Compound	Space group	Case	Method	Remark	Result	expt.
Ga2In2N7Sc3	R3m	Si_N center (site 3 of 7), 14.3% Si	r2SCAN	-	lattice parameter a 3.211 Å; c-axis lattice parameter 57.49 Å; average of the 6 shortest interatomic distances from the doping site 2.696 Å; per-atom volume change ΔV/V0 9.492 %	-
Ga2AlP3	Cm	-	r2SCAN	-	lattice parameter a 12.81 Å; unit-cell edge length b 3.862 Å; c-axis lattice parameter 10.92 Å	-
Al2CoRh	P4/mmm	-	r2SCAN	doubtful	lattice parameter a 5.834 Å; c-axis lattice parameter 5.827 Å; crystal density 7.229 g/cm3; ⟨dNN⟩ 2.508 Å; average distance d_avg from Rh to the 8 nearest atoms 2.539 Å	-
Al3Au8	R-3c	-	r2SCAN	-	lattice parameter a 7.775 Å; c-axis lattice parameter 42.26 Å	a = 7.71, c = 41.9 Å (hexagonal axes)